GaF3(01-12) at its fivefold site, reaction Ga* + 3 F* + Zn(C2H5)2(g) → Ga vacancy + GaF2(C2H5)(g) + ZnF(C2H5)(g) at a top Ga atom (originally bonded to 5 F), 2.01 nm² cell / HSE06-D3(BJ)//r2SCAN+rVV10 (remark: r2SCAN+rVV10 missed its lab check on which materials etch) / overall reaction energy, normalised to the number of atoms removed 3.52 eV